Calculations on O interstitial migration in Mo (molybdenum) (space group Im-3m) with r2SCAN+rVV10 on rescaled r2SCAN geometries (remark: the same calculation in r2SCAN missed its lab check on diffusivities; in at least one functional the barrier is too small to resolve) yield a migration barrier for 3D diffusion without ZPE correction of 0.04 eV and an activation energy for three-dimensional migration including r2SCAN zero-point energy of 0.06 eV.
With PBEsol on rescaled r2SCAN geometries, we obtain for Br migration by the interstitial mechanism in Ir (space group Fm-3m) (remark: not checked against measurements; the small cell strains the interstitial, raising its energy; the small cell strains the saddle, raising its energy) a migration barrier for 3D diffusion without ZPE correction of 1.28 eV and an activation energy for three-dimensional migration including r2SCAN zero-point energy of 1.25 eV.
With PBEsol on rescaled r2SCAN geometries, we obtain for O interstitial migration in Mo3Si (trimolybdenum silicide) (space group Pm-3n) (remark: not checked against measurements) a migration barrier for 3D diffusion without ZPE correction of 0.78 eV and an activation energy for three-dimensional migration including r2SCAN zero-point energy of 0.75 eV.
With r2SCAN+rVV10 on rescaled r2SCAN geometries, we obtain for P interstitial migration in Cu (copper) (space group Fm-3m) (remark: not checked against measurements) a migration barrier for 3D diffusion without ZPE correction of 0.65 eV and an activation energy for three-dimensional migration including r2SCAN zero-point energy of 0.63 eV.